[ωB97M-V//ωB97X-D3(BJ)] gaseous FeCpH(CO)2⁺, doublet, cation of: dicarbonyl(cyclopentadienyl)hydridoiron: change in electronic energy from doublet to quartet = 0.16 eV
[LAK with a full core hole on r2SCAN geometries] amorphous 1:2:1 indium-gallium-zinc oxide, O atom (neighbours Ga at 1.93 Å (which has 4 O), Ga at 2.09 Å (6 O), In at 2.14 Å (6 O), In at 2.33 Å (6 O)), defect-free, melt-quenched sample 3, broadened by 1 eV, energy scale aligned to the experimental peak of ZnO (remark: such values missed their lab check; a learned potential made the glass): O K-edge onset energy (σ = 0.25 Mb) = 532.22 eV, centre of gravity of the oxygen K-edge X-ray absorption spectrum over 528–548 eV = 538.47 eV, position of the 1st of 2 absorption peaks at the O K edge = 534.3 eV, photon energy of O K-edge absorption peak 2 of 2 = 539.8 eV